Calculated properties

In2AlGaPAs3 [No. 25] by DFT (LDA) → energy of mixing from GaAl3PAs3 and GaIn3PAs3 in the Pmm2 structure 8.164 meV/atom